DFT results

Rh(hfac)(CO)2 adsorbed on Rh(111) precovered with 11.4 Al per nm², 1.57 nm² cell, hfac: hexafluoroacetylacetonate
functional: RPBE//rev-vdW-DF2
remark: the same calculation in rev-vdW-DF2 missed its lab check on clean surfaces; the surface itself rearranges; it may split as it lands; the layer has a lower arrangement that the search missed; the search may have missed a lower arrangement of the layer; it binds differently on the clean surface
adsorption energy difference from the bare surface (positive if weaker): -2.86 eV